{"compound": "Ru-Cu-Al compound Ru2CuAl3", "system": "slab model of the (010) surface, approx. thickness: 12 Å, orientation: {110} (parent cubic basis), substitution: Co for outermost Ru", "method": "HISS", "net magnetic moment μ [μ_B/atom]": 0.28}
{"compound": "tetragonal Rh-Co-Ni-Al compound RhCoNiAl3(110) surface", "space_group": "P4mm", "system": "film thickness 8.2 Å", "method": "BEEF-vdW", "net magnetic moment μ [μ_B/atom]": 0.03}
{"compound": "orthorhombic Rb-Ni-Bi compound Rb2NiBi2", "space_group": "Cmcm", "method": "DFT (PBEsol)", "net magnetic moment μ [μ_B/atom]": 0.01}
{"compound": "rhombohedral lanthanum cobalt nickel oxide (La2CoNiO6)", "space_group": "R-3", "system": "(11-20) surface plane, film thickness 8.1 Å", "method": "r2SCAN meta-GGA", "net magnetic moment μ [μ_B/atom]": 0.41}
{"compound": "monoclinic potassium iridium oxide (K2IrO4)", "space_group": "C2/m", "system": "(001) surface plane, film thickness 17.4 Å", "method": "BEEF-vdW", "remark": "doubtful: the run may have ended in a false, metastable or unconverged electronic or spin state", "net magnetic moment μ [μ_B/atom]": 0.04}
{"compound": "tetragonal CaMnAsH(100) surface", "space_group": "P4/nmm", "system": "film thickness 3.8 Å", "method": "HSE06 hybrid DFT", "net magnetic moment μ [μ_B/atom]": 0.97}
{"compound": "Fe4Pd3Ni", "space_group": "C2/m", "system": "(010) surface, 6.8 Å film", "method": "r2SCAN+rVV10", "net magnetic moment μ [μ_B/atom]": 1.78}
{"compound": "Co-Pt-Cu compound Co5Pt6Cu", "system": "slab model of the (010) surface, ~11 Å thick ({110} of the parent tetragonal lattice), outermost Co replaced by Ir", "method": "optB88-vdW", "net magnetic moment μ [μ_B/atom]": 0.56}